Simulation summary

When an O atom (in C3H6O2; bonded to C, and to Si of the surface) of reacted EtCOOH (turned into C4H9O2 (with CH3 from the slab, on Si)) on silylated SiO2 (α-cristobalite, (101) face) with 2.4 –OSi(CH₃)₃ and 2.4 residual OH per nm² (coverage 0.61 per nm²) is calculated with PBEsol ΔSCF on r2SCAN+rVV10 geometries (remark: its lab check passed, but had no case like this; one of several forms of this termination; other products may be lower), the O 1s core-level binding energy (CLBE, from the surface's pre-adsorption vacuum level, aligned to one measured peak) is 536.42 eV and the O 1s relative binding energy (substrate line set to zero) is -0.81 eV.